Simulation summary

transition-state theory with Eckart tunneling on ωB97M-V//ωB97X-D3(BJ) predicts that the gas-phase ligand exchange TaH3F2 + SiH4 → TaH4F + SiH3F (remark: not checked against measurements) has a log10 k at 100 °C (high-pressure limit, k in cm³ molecule⁻¹ s⁻¹) of -27.6, a log10 k at 200 °C (high-pressure limit, k in cm³ molecule⁻¹ s⁻¹) of -24.6, a log10 k at 300 °C (high-pressure limit, k in cm³ molecule⁻¹ s⁻¹) of -22.7 and a log10 k at 400 °C (high-pressure limit, k in cm³ molecule⁻¹ s⁻¹) of -21.3.
r2SCAN on r2SCAN+rVV10 geometries gives a C atom (in CH3; bonded to 3 H, and to 2 Cu of the surface) of the adsorbed product of the step AlMe3 → AlMe2* + Me* on uncovered (110) face of copper (coverage 0.93 per nm²) (remark: the product may have lower forms) a Q_Bader of C (ground state) of -0.33 e, a C Bader charge (core-hole state, incl. hole charge) of -1.18 e and a screening electrons gained by the adsorbate with the core hole (Bader count, which overstates charge transfer) of 0.68.
HSE06 predicts that a H_i-Pt_Si pair in diamond cubic Si (in its lowest form at each charge) (remark: the spin is unsure) has a relaxation volume in charge state -1 with the Fermi level at the valence band maximum of 0.6 Å³, a relaxation volume at charge -1, Fermi level at the bottom of the conduction band of 3.4 Å³, a lower bound over defect orientations of the formation energy change per unit tensile biaxial strain in the (001) plane, charge -1, Fermi level at VBM of -48 meV/%, a maximum dE_f/dε over defect orientations for biaxial tensile strain in the (001) plane, q = -1, EF at the VBM of 78 meV/%, a dE_f/dε for uniaxial stress ∥ [110] (ε > 0 in tension, q = -1, EF = E_VBM, min. over orientations) of -58 meV/% and a maximum strain derivative of the defect formation energy over orientations, uniaxial tension along [110], charge state -1, Fermi level at the VBM of 100 meV/%.
LDA on r2SCAN+rVV10 geometries predicts that a shorted capacitor of wurtzite AlN (0001) between Ru(0001) electrodes (8 cation planes thick, hcp Ru strained to fit the film, abrupt single-domain model, with 1 N added for each outermost cation at its top interface, polarized toward the top interface) (remark: the same calculation in HSE06 missed its lab check) has a φBn at the interface where P points from the electrode into the film of 2.71 eV, an electron barrier Φe at the interface with positive bound polarization charge of 2.82 eV, a hole Schottky barrier height with polarization pointing away from the interface of 1.61 eV and a hole barrier height for polarization directed toward the interface of 1.50 eV.
HSE06 predicts that Al on Si's site next to P on Si's site in HfSiO4 [I41/amd] (charge -1, spin 1/2, about C1 symmetry, nucleus: P with 4 O at 1.60 to 1.69 Å, part of the defect and with the most spin) (remark: this charge is never the stable one) has a net unpaired spin inside the atomic Voronoi polyhedron of 0.480 electrons, a site-projected net spin of s character (PAW sphere) of 0.130 electrons, an atomic p spin population ρp (PAW sphere) of 0.164 electrons and an atomic d spin population ρd (PAW sphere) of 0.045 electrons.
HSE06 ΔSCF on r2SCAN+rVV10 geometries gives a Zr atom (bonded to 4 Cl, and to 2 O of the surface) of intact adsorbed ZrCl4 on bare monoclinic HfO2(001) (coverage 0.95 per nm²) (remark: its lab check passed, but had no case like this; the surface is metastable, as it has a lower form; partly dissociated, with a bond stretched by over 18%; its calibration, in a metal, may not carry over; a bond of the surface opens; less sure for a transition metal in a compound) a binding energy Eb of the zirconium 3d5/2 level with respect to the vacuum level of the surface without adsorbates (calibrated to one measured line) of 187.62 eV.
rev-vdW-DF2 gives the reaction Ti(N(CH3)2)2Cl2* → Ti(N(CH3)2)2Cl* + Cl* on Si/Ti-terminated C54-TiSi2(131) (axes a < b < c) (remark: the saddle has no imaginary mode on a rigid slab; it probably has a faster way to split) a Ti–Cl distance in the transition state, breaking bond of 2.82 Å, a q_Bader(ads) at the TS of -0.64 e and a zero-point energy contribution to the forward activation barrier of -0.02 eV.
r2SCAN with a full core hole gives an O atom (neighbours Ga at 1.90 Å (which has 4 O), Ga at 1.93 Å (5 O), In at 2.06 Å (4 O); 2.32 Å from the defect) at an O vacancy (charge +2; the missing O was bonded to 1 In, 1 Ga and 1 Zn; nearest metals Ga at 2.1 Å, In at 2.4 Å, Zn at 2.4 Å, Zn at 2.8 Å and In at 3.2 Å) in a-InGaZnO4 at a low density of 5.24 g/cm³ (1 eV broadening, energy scale calibrated to ZnO's measured peak) (remark: not checked against measurements; a learned potential made the glass) a X-ray absorption cross section at the single peak of the oxygen K edge of 1.07 Mb.
r2SCAN+rVV10 gives the removal of one surface atom as ZrF2(g) on initially bare ZrN(100) after substitution of 9.5 N per nm², each by 3 F (0.84 nm² cell) (remark: not checked against measurements; a rebuilt layer, which a real surface needn't reach; an upper bound; its electronic state is in doubt) a minimum removal energy over the sites sampled, any ligands coming from the surface of 4.80 eV.
r2SCAN (VASP) gives an interstitial He atom at a (6,2) stacking fault (double Shockley type) on the (0001) plane of hexagonal SiC [No. 186] (4H polytype, Zhdanov numbers counted towards the Si face, charge 0) (remark: not checked against measurements; the roomier sites of the hexagonal layers at the fault's edges weren't tried) a segregation energy at the lowest site near the fault centre, negative if bound of 0.569 eV.
HSE06-D3(BJ)//r2SCAN+rVV10 gives the etch step (*Ge)GeH2(OH) → *GeH + GeH(OH)(g) (GeH(OH) leaving) on Ge(111), with one H on each top Ge atom (1.25 nm² cell) (remark: its k-points omit Γ, so the gap may be too wide) a calculated E_gap (thin slab, incl. surface states, before reaction) of 1.82 eV, an energy of the highest occupied state of the initial slab, referenced to vacuum of -5.07 eV, a pre-reaction lowest unoccupied energy level of the slab with respect to vacuum of -3.25 eV, a calculated Eg of the thin slab at the TS, surface states included of 1.52 eV, a calculated HOMO–LUMO gap of the thin slab after the step (including surface states, any gaseous product removed) of 1.82 eV and a vacuum-aligned highest occupied level of the product slab, free of gaseous products of -4.87 eV.
harmonic transition-state theory on r2SCAN+rVV10//rev-vdW-DF2 gives the decomposition of surface-bound CH3NCH to surface-bound CH3N and CH on aluminum-terminated Ni2Al3(10-11) (remark: the same calculation in rev-vdW-DF2 missed its lab check on barriers) a log10 of the forward rate coefficient in s⁻¹ at 200 °C of -2.5, a log10 of the forward rate coefficient in s⁻¹ at 300 °C of 0.4, a log10 of the forward rate coefficient in s⁻¹ at 400 °C of 2.5 and a log10 of the reverse rate constant in s⁻¹ at 300 °C, per site at unit coverages of -12.0.
transition-state theory on r2SCAN+rVV10 predicts that one triplet O2 molecule in amorphous SiOₓ with x = 1.75 (modelled as Si40O70) (at one cell's bottleneck, in a ring of 7 Si and 6 O atoms, centred 2.34 Å from the nearest atom of the undisturbed glass, closest contact O to O 2.63 Å) (remark: not checked against measurements; the glass is a bond-switching model; the search can miss sites where the gas takes an electron or reacts; uncertain by an order of magnitude or more; a real film may be far more permeable) has a common logarithm of that cell's permeation coefficient in mol/(m s Pa) for a dilute gas at 200 °C of -17.8, a common logarithm of that cell's permeation coefficient in mol/(m s Pa) for a dilute gas at 400 °C of -16.9 and a common logarithm of that cell's permeation coefficient in mol/(m s Pa) for a dilute gas at 900 °C of -15.9.
r2SCAN gives an O_As-N_As pair in zincblende GaAs [No. 216] (charge +1, Cs symmetry, atom: the defect's O, with 3 Ga as neighbours) a highest local vibrational mode (LVM) frequency with only this atom allowed to move of 395 cm-1, a single-atom vibrational frequency along the axis of intermediate stiffness with all other atoms frozen of 387 cm-1 and a ν̃_E (softest axis, all other atoms fixed) of 252 cm-1.
harmonic transition-state theory on optB88-vdW//rev-vdW-DF2 gives CH3CH(CH3)OH* → CH3C(CH3)OH* + H* on Rh(111) with 1.3 hfac ligands per nm² preadsorbed (1.57 nm² cell, hfac: hexafluoroacetylacetonate) (remark: the same calculation in rev-vdW-DF2 missed its lab check on clean surfaces' barriers; any barrier to entering the layer is left out; may be too fast, as any rise to the separated fragments isn't counted) a log₁₀ of the reaction probability per gas-surface collision at 300 °C, without blocking by the layer of -0.3.
r2SCAN gives the V_Ti defect in rutile TiO2 [No. 136] (net spin 1 μB at charge -3 and 0 μB at charge -4) (remark: one charge is never the lowest (negative U); one charge would lose its carrier to a band; depends on the cell's size; the host itself traps this carrier about as well; this method missed its lab check) a (4-/3-) CTL above the VBM of -0.36 eV and a (4-/3-) CTL below the CBM of 2.58 eV.
ωB97X-D3(BJ) gives the product complex of the gas-phase protolysis Ni(Me-amd)2 + HI → Ni(Me-amd)I + HMe-amd (singlet; HMe-amd: N,N'-dimethylacetamidine, Me-amd: N,N'-dimethylacetamidinate) a Ni–N distance (bond broken in the reaction) of 1.91 Å, a Ni–N Mayer BO (bond cleaved in the reaction) of 0.56, a H–I distance (bond broken in the reaction) of 2.74 Å, a H–I Mayer BO (bond cleaved in the reaction) of 0.07, a r_Ni–I (bond formed during the reaction) of 2.49 Å and a MBO of the Ni–I bond that forms in the reaction of 0.81.
r2SCAN on HSE06 geometries gives a N_O-La_Zr pair in monoclinic ZrO2 (charge +3, spin 1/2, on the O site with 3 Zr at a mean 2.09 Å, about C1 symmetry, nucleus: O with 1 N at 1.36 Å and 3 Zr at 2.30 to 2.36 Å, 1.36 Å from the atom with the most spin) a ¹⁷O CQ of -12.2 MHz and a net unpaired spin inside the atomic Voronoi polyhedron of 0.126 electrons.
HSE06 on r2SCAN geometries predicts that an O atom (bonded to 2 Ga and 1 Zn at 1.85 to 1.95 Å) (the lower in coupling of 2 such) in amorphous Ga-Zn-O with Ga:Zn = 1:1 (defect-free, quenched sample 8) (remark: such values missed their lab check; a learned potential made the glass) has a ¹⁷O C_Q of 5.10 MHz.
RPBE//rev-vdW-DF2 predicts that Si3H8(ads) → SiH3SiH2(ads) + SiH3(ads) on Mo3Si(110) (Si termination, Cl precoverage 8.9 nm⁻²) (1.35 nm² cell) (remark: the layer rearranges into a higher form than its reference, and a lower one may exist; DFT didn't follow the whole path; the reactant is unbound in this method, so this means little) has an activation barrier relative to the adsorbed reactant of 3.97 eV.
RPBE//rev-vdW-DF2 predicts that Ni(CH2CHCH2)2* scission to Ni(CH2CHCH2)(CH2CCH2)* + H* over Ni-terminated δ-phase Ni2Si (100) (lattice axes b < a < c) carrying 2.9 preadsorbed CH2CHCH2 per nm² (1.05 nm² cell) (remark: the layer rearranges into a higher form than its reference, and a lower one may exist; it binds differently on the clean surface) has a transition-state destabilization relative to the clean surface, both energies referenced to the gas (positive = less stable) of 2.87 eV.
rev-vdW-DF2 gives an ordered monolayer of the carboxylic acid C13H23F3O2 (R-COOH → RCOO* + H*, R = 12,12,12-trifluorododecyl, H* on a surface anion) on uncoated GaN(10-10) substrate (3.04 molecules per nm², 1 per cell) (remark: not checked against measurements) a SAM formation energy per molecule vs the unfunctionalized surface and gas-phase precursor (negative if exothermic) of -4.35 eV and an energy change per unit area on reaction of the gas with the uncoated surface (negative if energy is released) of -13.2 eV/nm².
r2SCAN predicts that an O atom (bonded to 1 In and 2 Ga at 1.84 to 2.13 Å) in amorphous In-Ga-Zn oxide (In:Ga:Zn = 1:4:1) (defect-free, quenched sample 6) (remark: such values missed their lab check; a learned potential made the glass) has a ¹⁷O C_Q of 5.63 MHz and a η (EFG) of 0.49.
r2SCAN+rVV10 predicts that a single Mn adatom at an A step (with a square microfacet) of Zn(0001) (remark: this method missed its lab check on barriers; the adatom is metastable, as it's lower once it enters or rearranges the surface) has a hop barrier on the terrace at the top of the step of 0.081 eV, a diffusion barrier for hopping along the lower step edge of 0.117 eV, a downhill hopping barrier across the step, from the upper edge of 0.138 eV, an EES (hopping), descent saddle relative to terrace saddle of 0.057 eV, a downhill exchange barrier at the step, from the upper edge of 0.081 eV and an ES barrier for descent by exchange, E_saddle(step) − E_saddle(terrace) of 0.000 eV.
r2SCAN-D4//ωB97X-D3(BJ) gives the gas-phase dissociative electron attachment e⁻ + V(SiMe3)Cl3 → V(SiMe3)Cl2⁻ + Cl (remark: not checked against measurements) a thermochemical threshold at 0 K of 1.69 eV.
RPBE//r2SCAN+rVV10 predicts that the removal of one surface atom as NiBr2(g) on initially clean NiSi(010) (Pnma setting, b the shortest axis) after adsorption of 14.2 Br/nm² (1.13 nm² cell) (remark: not checked against measurements; a rebuilt layer, which a real surface needn't reach; an upper bound; may include the layer's own relaxation; the starting surface has a lower form) has a minimum removal energy over the sites sampled, any ligands coming from the surface of 1.75 eV.
LAK on r2SCAN geometries predicts that a Zn atom (bonded to 4 O; 3.48 Å from the defect) at interstitial H (charge +1; as a hydroxyl; nearest metals Ga at 2.4 Å, Ga at 2.4 Å, Ga at 2.8 Å, Ga at 3.0 Å and Ga at 3.1 Å) in amorphous Ga-Zn-O with Ga:Zn = 5:1 (remark: such values missed their lab check; a learned potential made the glass) has a C_Q(⁶⁷Zn) of 36.6 MHz.
RPBE on rescaled r2SCAN geometries gives an unsupported Ø 0.58 nm nanowire with [10-10] axial orientation, made of hexagonal TaSi2 [No. 180] (15 atoms per repeat, as Ta5Si10, 300 K, current along the wire) (remark: not checked against measurements; partly reconstructed from the ideal cut) a conductance in the ballistic limit (Fermi energy shifted by -0.2 eV) of 0.994 G₀, a conductance in the ballistic limit (Fermi energy shifted by -0.1 eV) of 1.05 G₀, a conductance in the ballistic limit (Fermi energy shifted by +0.1 eV) of 1.99 G₀ and a conductance in the ballistic limit (Fermi energy shifted by +0.2 eV) of 1.98 G₀.
harmonic transition-state theory on rev-vdW-DF2 predicts that the elementary step *Al(CH3)3Cl + *NiCl → *Al(CH3)2Cl + *Ni(CH3)Cl on the Ni(111) surface (remark: this method missed its lab check on barriers; a bond is so stretched that an adsorbate may be little more than its pieces; the path may rise further; the path may not begin at the reactant's pose; only an estimate, as no saddle converged) has a log10 of the forward rate constant in site⁻¹ s⁻¹ at 200 °C and unit coverages of 11.3, a log10 of the forward rate constant in site⁻¹ s⁻¹ at 300 °C and unit coverages of 11.5 and a log10 of the forward rate constant in site⁻¹ s⁻¹ at 400 °C and unit coverages of 11.6.
RPBE//r2SCAN+rVV10 predicts that the reaction Al* + Hacnac(g) → Al(acnac)* + H* (on O) (acnac = 4-iminopent-2-en-2-olate) at a top Al atom (originally bonded to 3 O) on bare amorphous Al2O3 (1.11 nm² cell) (remark: not checked against measurements; one patch of a glass that a learned potential made) has a ligand uptake energy (negative = exothermic) of -0.90 eV.
RPBE gives one B atom adsorbed on bare β-Mo2N-type tetragonal W2N(001) (remark: not checked against measurements; the adatom is metastable, as it's lower once it enters or rearranges the surface; the surface is metastable, as it has a lower form) an energy change on adsorbing an isolated atom on the surface (negative if bound) of -6.583 eV.
RPBE on r2SCAN geometries predicts that the Ga_Al defect in tetragonal TiAlN2 [No. 141] (an ordered alloy) (remark: not checked against measurements) has a heat of solution of gallium (references: bulk Ga and bulk Al) of 2.66 eV.